First-principles data

BaSnGe3O9 in P-6c2; r2SCAN; elastic constant (C11): 152 GPa; elastic constant (C12): 66.7 GPa; elastic constant (C13): 79.5 GPa; elastic constant (C33): 186 GPa; elastic constant (C44): 40.4 GPa
Ag2ZnMnO4 in P2/m; r2SCAN+U and HSE06; electronic permittivity: 6.68; ionic permittivity: 5.16; refractive index: 2.58; birefringence: 0.220; reflectance below the gap: 0.195; electronic polarisability: 15.0 Å³ per formula unit
LaZn2PN4 in I-42m, hole carriers; r2SCAN with spin–orbit coupling; Seebeck coefficient at 600 K (doping 1e+18 per cm³): 710 μV/K; Seebeck coefficient at 600 K (doping 1e+19 per cm³): 513 μV/K; Seebeck coefficient at 600 K (doping 1e+20 per cm³): 324 μV/K; Seebeck coefficient at 600 K (doping 1e+21 per cm³): 171 μV/K
ZnGeAs2 in P-4m2; r2SCAN with spin–orbit coupling (remark: The undoped crystal's own electrons and holes change the coefficient by 10 μV/K or more up to 10²⁰ per cm³ at 300 K, up to 10²⁰ at 600 K and up to 10²⁰ at 900 K, and the second set's often at heavier doping and lower temperature too. Those values, of which some even have their sign reversed, hang on the overlap, and on giving electrons and holes the same relaxation time. r2SCAN can close a real gap); undoped Seebeck coefficient (300 K): 0 μV/K; undoped Seebeck coefficient (600 K): -7 μV/K; undoped Seebeck coefficient (900 K): -12 μV/K
MoMn2P12 in C2/c; r2SCAN; volume: 14 Å³ per atom
Cs2U2O7 in C2/m; r2SCAN; highest phonon frequency: 874 cm-1; highest longitudinal phonon frequency at gamma: 874 cm-1; mean phonon frequency: 270 cm-1; Debye temperature of the mean phonon frequency: 518 K; widest phonon gap: 127 cm-1; zero point energy: 50.2 meV/atom
AgV2O6 in P-1; r2SCAN and HSE06; strongest infrared line: 723 cm-1; strongest infrared line's intensity: 4769 km/mol; total infrared intensity: 15028 km/mol; highest polar longitudinal frequency: 932 cm-1
AlSiTe3 in P-31m, hole carriers; r2SCAN with spin–orbit coupling (remark: The undoped crystal's own electrons and holes change the coefficient by 10 μV/K or more up to 10¹⁸ per cm³ at 900 K, and the second set's often at heavier doping and lower temperature too. Those values hang on the gap, and on giving electrons and holes the same relaxation time. r2SCAN usually makes a gap too narrow. HSE06 gives these bands a gap of 1.47 eV); Seebeck coefficient at 600 K (doping 1e+18 per cm³): 637 μV/K; Seebeck coefficient at 600 K (doping 1e+19 per cm³): 442 μV/K; Seebeck coefficient at 600 K (doping 1e+20 per cm³): 268 μV/K; Seebeck coefficient at 600 K (doping 1e+21 per cm³): 138 μV/K
Ca3GeO in Pnma, Ge 3d5/2 core level; HSE06; binding energy from the valence band top: 27.68 eV
RbVCl3 in P63/mmc, at 300 K; r2SCAN+U+rVV10; frequency below which heat is carried (50%): 128 cm-1; frequency below which heat is carried (90%): 274 cm-1
CuAu-type InGaP2, hole carriers; HSE06 with spin–orbit coupling; Seebeck coefficient at 600 K (doping 1e+18 per cm³): 586 μV/K; Seebeck coefficient at 600 K (doping 1e+19 per cm³): 390 μV/K; Seebeck coefficient at 600 K (doping 1e+20 per cm³): 212 μV/K; Seebeck coefficient at 600 K (doping 1e+21 per cm³): 83 μV/K
triclinic Mg2V2O7; r2SCAN; isochoric specific heat at 298 K: 0.752 J/(g K)
defect chalcopyrite ZnIn2Se4, hole carriers; HSE06 with spin–orbit coupling; Seebeck coefficient at 900 K (doping 1e+18 per cm³): 685 μV/K; Seebeck coefficient at 900 K (doping 1e+19 per cm³): 488 μV/K; Seebeck coefficient at 900 K (doping 1e+20 per cm³): 296 μV/K; Seebeck coefficient at 900 K (doping 1e+21 per cm³): 134 μV/K
Ba3V2Se8 in R-3m, electron carriers; r2SCAN with spin–orbit coupling (remark: The undoped crystal's own electrons and holes change the coefficient by 10 μV/K or more up to 10¹⁹ per cm³ at 900 K, and the second set's often at heavier doping and lower temperature too. Those values, of which some even have their sign reversed, hang on the gap, and on giving electrons and holes the same relaxation time. r2SCAN usually makes a gap too narrow. HSE06 gives these bands a gap of 1.50 eV); Seebeck coefficient at 900 K (doping 1e+18 per cm³): 296 μV/K; Seebeck coefficient at 900 K (doping 1e+19 per cm³): -471 μV/K; Seebeck coefficient at 900 K (doping 1e+20 per cm³): -374 μV/K; Seebeck coefficient at 900 K (doping 1e+21 per cm³): -176 μV/K
Li4Ca3Si2N6 in C2/m; r2SCAN; rms displacement at 298 K (Li, a): 0.102 Å; rms displacement at 298 K (Li, b): 0.102 Å; rms displacement at 298 K (Li, c): 0.096 Å; rms displacement at 298 K (Ca, a): 0.090 Å; rms displacement at 298 K (Ca, b): 0.096 Å; rms displacement at 298 K (Ca, c): 0.092 Å
NdS2 in P21/c, at 600 K; r2SCAN; lattice thermal conductivity: 1.6 W/(m K); isotopically pure lattice thermal conductivity: 1.6 W/(m K); lattice thermal conductivity in 100 nm grains: 1.3 W/(m K); lattice thermal diffusivity: 0.87 mm²/s; isochoric heat capacity: 1.83 MJ/(m³ K); heat capacity weighted anharmonic linewidth percent of frequency: 4.1